Calculated properties

Task: estimate the MS2 result for cubic Cs₂NaRhF₆ [Fm3̄m].
Answer: formation energy -2.4 eV atom⁻¹

Q: What does LDA give for Au$_{8}$Zn$_{2}$Ga intermetallic [#12]?
A: The average DOS within approximately ±0.4 eV of the Fermi level is 0.285 states/eV per atom.

Task: estimate the GGA-PBEsol result for the chromium aluminum fluoride CrAlF$_{6}$ [#148].
Answer: atomic volume 11 Å^3/atom

Task: estimate the PET-OMat-S (machine-learned potential) result for Gd2MoO2 [I4/mmm].
Answer: lowest optical phonon frequency at Γ (imaginary shown as negative) 71.64 cm⁻¹

Task: estimate the GGA-PBEsol result for CdCu$_{8}$ intermetallic [#139].
Answer: C33 184.9 GPa, C44 78.11 GPa, polycrystalline Poisson's ratio ν (Hill average) 0.351, polycrystalline longitudinal sound velocity 4.810 km s⁻¹, speed of sound (shear waves, polycrystal) 2.306 km s⁻¹ and Debye temperature from elastic constants 335.3 K

Task: estimate the HSE06+BSE result for the strontium lead molybdenum oxide SrPbMo$_{2}$O$_{8}$ [#82] (remark: doubtful: the k-points may have missed a band edge, or a crossing of bands).
Answer: E$_{B}$ of the lowest-lying direct exciton 1.161 eV

Task: estimate the optPBE-vdW result for the europium magnesium silver silicide EuMg$_{2}$AgSi [#107].
Answer: atomic volume 23 Å^3/atom

Q: What does r²SCAN give for La4ZnAg2In [R-3m]?
A: The formation energy is -0.4 eV atom⁻¹.

Task: estimate the GGA-PBEsol result for ordered HfIrCoIn$_{0.5}$Ga$_{0.5}$ [#115] (P$\bar{4}$m2 ordering, 67% unlike pairs).
Answer: average DOS within approximately ±0.4 eV of the Fermi level 0.625 states/eV per atom and E − E(P$\bar{4}$m2 order, 100% unlike pairs) 52.15 meV per atom

Task: estimate the BEEF-vdW result for the lithium samarium palladium phosphide LiSmPd$_{2}$P$_{2}$ [#164] (under uniaxial strain of -1.2% in the [1$\bar{1}$00] direction).
Answer: average DOS within approximately ±0.2 eV of the Fermi level 1.448 states/eV per atom, spin polarisation in the vicinity of the Fermi level 66.27 % and maximum spin magnetic moment on a single atom 5.366 μB

Task: estimate the MACE-MPA-0 (machine-learned potential) result for cubic K₂ScRuO₆ [Fm3̄m].
Answer: polycrystalline longitudinal sound velocity 7.199 km s⁻¹, speed of sound (shear waves, polycrystal) 4.006 km s⁻¹ and Debye temperature from elastic constants 563.2 K

Q: What does MACE-MPA-0 (machine-learned potential) give for PdNi$_{8}$CuSn$_{2}$ intermetallic [#156]?
A: The atomic volume is 13 Å^3/atom.

Q: What does PBEsol+D3(BJ) give for C6H9BrN2S2 [C2/c] (remark: doubtful: it includes the strain energy of another functional's geometry)?
A: The formation energy is -0.1 eV atom⁻¹.

Task: estimate the PET-OMat-S (machine-learned potential) result for Mn$_{2}$Hf$_{2}$CSi$_{2}$ [#139].
Answer: G$_{H}$ 98.65 GPa, Hill Young's modulus E$_{H}$ 247.6 GPa, C11 307.5 GPa, C12 132.5 GPa, C13 72.67 GPa and C33 345.5 GPa

Q: What does GGA-PBEsol give for YSc$_{3}$Sb$_{3}$Te [#71] (Immm ordering, 42% unlike pairs)?
A: The average DOS within approximately ±0.4 eV of the Fermi level is 0.346 states/eV per atom and the energy relative to the Amm2 ordering is -0.063 meV per atom.

Q: What does GGA-PBEsol give for Fe$_{5}$Sn intermetallic [#12] (ferromagnetic order)?
A: The net spin moment is 1.9 μB per atom.

Task: estimate the PET-OMAD-S (machine-learned potential) result for B$_{2}$Al$_{5}$P$_{7}$ [#160].
Answer: atomic volume 18 Å^3/atom

Task: estimate the r²SCAN result for ordered CsRbTe$_{0.5}$Se$_{0.5}$ [#15] (Imm2 atomic arrangement).
Answer: lattice constant a 12.05 Å, b 16.94 Å, c 8.528 Å, crystallographic density D$_{x}$ 3.476 g/cm3 and mean NN distance 3.614 Å

Q: What does r2SCAN+D3(BJ) give for C$_{10}$H$_{10}$Cl$_{2}$CdN$_{6}$O$_{2}$ [#2] ((001) plane strained biaxially by +2.4%, remaining dimensions unchanged) (remark: doubtful)?
A: The directionally averaged hole effective mass (harmonic mean) is 2.515 m0.

Q: What does vdW-DF3-opt2 give for the bismuth sulfide Bi$_{3}$S$_{4}$ [#166]?
A: The formation energy is -0.4 eV atom⁻¹.

Task: estimate the r²SCAN result for PbHg$_{3}$S$_{3}$Te [#160].
Answer: atomic volume 30 Å^3/atom

Q: What does r²SCAN give for Ti2Br5Cl [Amm2] (remark: doubtful: it includes the strain energy of another functional's geometry)?
A: The formation energy is -1.6 eV atom⁻¹.

Task: estimate the GGA-PBEsol result for TiRhCu$_{2}$ intermetallic [#139] (under uniaxial strain of -3% in the [100] direction).
Answer: atomic volume 13 Å^3/atom

Q: What does OFR2 give for TaPt$_{2}$ intermetallic [#227]?
A: The average DOS within approximately ±0.2 eV of the Fermi level is 0.991 states/eV per atom.